Calculated properties

| formula | symmetry | case | theory | lattice thermal conductivity within one 100 nm grain (a) [W/(m K)] | lattice thermal conductivity within one 100 nm grain (b) [W/(m K)] | lattice thermal conductivity within one 100 nm grain (c) [W/(m K)] |
|---|---|---|---|---|---|---|
| CsPr(SO4)2 | Pnna | at 300 K | r²SCAN | 0.90 | 0.44 | 1.1 |